Calculated properties

[PET-MAD-S 1.6 (machine-learned potential)] K5RbS6 (space group Amm2), -3% biaxial strain in the (100) plane: volume = 30.2 Å³/atom